Simulation summary

Task: estimate the LDA result for Mo$_8$MnCoPt$_2$Ni$_4$ (space group I4/mmm) (remark: doubtful: it includes the strain energy of another functional's geometry).
Answer: excess enthalpy over a mechanical mixture of P4/mmm Mo$_4$CoPtNi$_2$ and P4/mmm Mo$_4$MnPtNi$_2$ -0.027 meV atom⁻¹